{"compound": "YWN3", "space_group": "C2/c", "system": "Y-site Mg, crystallographic site 4e at (0, 0.09, 0.25), synthesis conditions most favoring the defect", "method": "r²SCAN with HSE06 band edges", "remark": "further charges may be stable", "formation energy with Fermi level at valence band top (charge +1) [eV]": 3.73, "formation energy with Fermi level at valence band top (charge 0) [eV]": 3.99, "formation energy with Fermi level at valence band top (charge -1) [eV]": 4.38}
{"compound": "Li2O2", "space_group": "C2/m", "system": "O-site S, host decomposition products as atomic reservoirs", "method": "r²SCAN with HSE06 band edges", "remark": "further charges may be stable", "formation energy with Fermi level at valence band top (charge +1) [eV]": 4.67, "formation energy with Fermi level at valence band top (charge 0) [eV]": 6.55}
{"compound": "Nb2SiTe4", "space_group": "P21/c", "system": "Si vacancy, in the growth that favours it most", "method": "r²SCAN+rVV10 with HSE06 band edges", "remark": "further charges may be stable", "formation energy with Fermi level at valence band top (charge -1) [eV]": 1.28, "formation energy with Fermi level at valence band top (charge -2) [eV]": 1.65}
{"compound": "BaMgBiF", "space_group": "P4/nmm", "system": "F-site O, growth conditions giving the lowest defect formation energy", "method": "r²SCAN+rVV10 with HSE06 band edges", "formation energy with Fermi level at valence band top (charge 0) [eV]": 2.33, "formation energy with Fermi level at valence band top (charge -1) [eV]": 2.38}
{"compound": "CaSc2O4", "space_group": "Cmcm", "system": "La on Ca's site, in the growth that favours it most", "method": "r²SCAN with HSE06 band edges", "remark": "further charges may be stable", "formation energy with Fermi level at valence band top (charge +1) [eV]": -3.99}
{"compound": "Tb2Ti2O5S2", "space_group": "I4/mmm", "system": "vacant O site, 8g (0, 0.5, 0.1), in the defect's most favourable growth limit", "method": "r²SCAN with HSE06 band edges", "remark": "further charges may be stable", "formation energy with Fermi level at valence band top (charge +2) [eV]": -1.47, "formation energy with Fermi level at valence band top (charge 0) [eV]": 1.54}
{"compound": "sinoite (Si2ON2)", "system": "Si-site Ni, growth conditions giving the lowest defect formation energy", "method": "r²SCAN with HSE06 band edges", "remark": "further charges may be stable", "formation energy with Fermi level at valence band top (charge +2) [eV]": 5.56, "formation energy with Fermi level at valence band top (charge +1) [eV]": 5.01, "formation energy with Fermi level at valence band top (charge 0) [eV]": 5.66, "formation energy with Fermi level at valence band top (charge -1) [eV]": 7.20, "formation energy with Fermi level at valence band top (charge -2) [eV]": 10.97, "formation energy with Fermi level at valence band top (charge -3) [eV]": 17.44}
{"compound": "high-BaSi2O5", "system": "Si-site Cr, 8f site at (0.07, 0.11, 0.77), most favorable growth conditions for the defect", "method": "r²SCAN with HSE06 band edges", "formation energy with Fermi level at valence band top (charge +2) [eV]": -1.75, "formation energy with Fermi level at valence band top (charge +1) [eV]": -0.97, "formation energy with Fermi level at valence band top (charge 0) [eV]": 1.13, "formation energy with Fermi level at valence band top (charge -1) [eV]": 5.50, "formation energy with Fermi level at valence band top (charge -2) [eV]": 11.43, "formation energy with Fermi level at valence band top (charge -3) [eV]": 18.36}
{"compound": "NbS3", "space_group": "P21/c", "system": "S-site N, crystallographic site 4e at (0.13, 0.07, 0.92), synthesis conditions most favoring the defect", "method": "r²SCAN+rVV10 with HSE06 band edges", "formation energy with Fermi level at valence band top (charge +1) [eV]": 1.46, "formation energy with Fermi level at valence band top (charge 0) [eV]": 1.93, "formation energy with Fermi level at valence band top (charge -1) [eV]": 2.85}
{"compound": "CdZn2Te3", "space_group": "Cc", "system": "Cd antisite on the Zn site, under growth conditions most conducive to the defect, on the 4a site at (0.0, 0.25, 0.5)", "method": "r²SCAN+rVV10 with HSE06 band edges", "formation energy with Fermi level at valence band top (charge 0) [eV]": 0.05}
{"compound": "ZnAlPSe", "space_group": "R3m", "system": "vacant P site, growth conditions giving the lowest defect formation energy", "method": "r²SCAN with HSE06 band edges", "remark": "further charges may be stable", "formation energy with Fermi level at valence band top (charge +3) [eV]": 0.36, "formation energy with Fermi level at valence band top (charge +2) [eV]": 1.17, "formation energy with Fermi level at valence band top (charge +1) [eV]": 1.70, "formation energy with Fermi level at valence band top (charge 0) [eV]": 3.19, "formation energy with Fermi level at valence band top (charge -1) [eV]": 4.86, "formation energy with Fermi level at valence band top (charge -2) [eV]": 6.92}
{"compound": "CsNbB2O6", "space_group": "Pmn21", "system": "B-site Si, growth conditions giving the lowest defect formation energy", "method": "r²SCAN with HSE06 band edges", "formation energy with Fermi level at valence band top (charge +1) [eV]": -2.69, "formation energy with Fermi level at valence band top (charge 0) [eV]": 1.44, "formation energy with Fermi level at valence band top (charge -1) [eV]": 5.94}